{"formula": "aqueous Al(OH)F(H2O)-NHAl(OH)2(H2O) + F⁻ reaction (Al–N cleavage, AlN cluster model)", "case": "extra explicit waters: 3, etchant: 1 M, path: new group binds to the metal first", "xc": "PBE0-D3(BJ)/SMD//B3LYP-D4", "remark": "this method missed its lab check; includes the metal's uptake of water; the metal may hold too few waters; forms with a further bridge, which can be much lower, were left out", "Gibbs energy of the reactant complex relative to the separated reactants (25 °C) [kJ/mol]": -9.2, "Gibbs energy of the first transition state relative to the separated reactants (Al-F forms and H transfer, 25 °C) [kJ/mol]": 7.1, "Gibbs energy of the intermediate relative to the separated reactants (with the bond whole and a new group other than water on the metal, 25 °C) [kJ/mol]": -24.4, "Gibbs energy of the second transition state relative to the separated reactants (Al-N breaks, 25 °C) [kJ/mol]": 16.9, "Gibbs energy of the product complex relative to the separated reactants (25 °C) [kJ/mol]": -69.8}